{"compound": "ordered In0.5Ga0.5S", "system": "2D sheet, bilayer, one layer rotated by 180°, S directly above Ga", "method": "r2SCAN+D4", "remark": "doubtful", "valence band maximum below the vacuum level [eV]": 6.0}
{"compound": "GeC", "system": "sheet, two layers, parallel, C over a hollow", "method": "rev-vdW-DF2", "remark": "doubtful", "valence band maximum below the vacuum level [eV]": 5.1}
{"compound": "WS2 (tungsten disulphide)", "system": "2D sheet", "method": "DFT-PBE", "valence band maximum below the vacuum level [eV]": 5.7}
{"compound": "BiSbSe3", "system": "2D sheet, bilayer, one layer rotated by 180°, Se directly above Sb", "method": "hybrid DFT (HSE06)", "remark": "doubtful", "valence band maximum below the vacuum level [eV]": 5.7}